1. tetragonal ordered Hf₀.₇₅Zr₀.₂₅O₂ (P4̄m2), +2.4% biaxial strain in (001), no Poisson relaxation: DFT-LDA electron band mass 0.83 mₑ
2. tetragonal Sr₂SnZrO₆ (I4/m): optB88-vdW electron band mass 0.50 mₑ